r2SCAN meta-GGA run on orthorhombic SrPtZn (Pnma) finished: magnetic moment = 0.00 μB per atom
r2SCAN meta-GGA run on Ag3CuCl4 (P-43m) finished: magnetic moment = 0.00 μB per atom
HSE06+D3 run on CaCdSbBr (P-3m1) finished: magnetic moment = 0.00 μB per atom
r2SCAN meta-GGA run on rhombohedral YTh₂S (R3m) finished: magnetic moment = 0.00 μB per atom
r2SCAN meta-GGA run on rhombohedral ZrMoC₂ (R3̄m) finished: magnetic moment = 0.00 μB per atom
r2SCAN meta-GGA run on tetragonal Cu₃Be₂H (I4/mmm) finished: magnetic moment = 0.00 μB per atom
r2SCAN meta-GGA run on cubic WBe₂ (Fd3̄m) finished: magnetic moment = 0.00 μB per atom
r²SCAN+rVV10 run on tetragonal SrTlIn₂ (P4/mmm) finished: magnetic moment = 0.00 μB per atom
rev-vdW-DF2 run on rhombohedral ZrGeO₃ (R3̄) finished: magnetic moment = 0.00 μB per atom
r²SCAN+rVV10 run on orthorhombic Ag₂PdI₄ (Cmce) finished: magnetic moment = 0.00 μB per atom
r²SCAN+rVV10 run on Au₃Zn (R2) finished: magnetic moment = 0.00 μB per atom
r2SCAN meta-GGA run on orthorhombic NaNdTi₂O₆ (Pmc2₁) (remark: 4f moments left out) finished: magnetic moment = 0.00 μB per atom
r²SCAN+rVV10 run on orthorhombic (NO₂)ClF₆ (Cmmm) finished: magnetic moment = 0.00 μB per atom
DFT (PBE) run on tetragonal ZrCuGeSb (P4/nmm) finished: magnetic moment = 0.00 μB per atom
r2SCAN meta-GGA run on K14Cd9Tl21 (P-62m) finished: magnetic moment = 0.00 μB per atom
r2SCAN meta-GGA run on AlTi₄N₃ MAX phase finished: magnetic moment = 0.00 μB per atom
r2SCAN meta-GGA run on tetragonal Li₂₅Lu₆Ir₅ (P4/mmm) finished: magnetic moment = 0.00 μB per atom
r2SCAN meta-GGA run on monoclinic AgCrGeS₄ (Pm) finished: magnetic moment = 0.00 μB per atom
r2SCAN meta-GGA run on cubic LiMg₂Tl (Fm3̄m) finished: magnetic moment = 0.00 μB per atom
r2SCAN meta-GGA run on tetragonal SrMg₂Ge₂ (I4/mmm) finished: magnetic moment = 0.00 μB per atom
r²SCAN+D4 run on TeCl2F2 (P-421m) finished: magnetic moment = 0.00 μB per atom
r2SCAN meta-GGA run on RbSb(BF4)F3 (R3) finished: magnetic moment = 0.00 μB per atom
DFT (PBEsol) run on BaPtSn (P-6m2) finished: magnetic moment = 0.00 μB per atom
HSE06 hybrid DFT run on Li2PbO2 (Fdd2) finished: magnetic moment = 0.00 μB per atom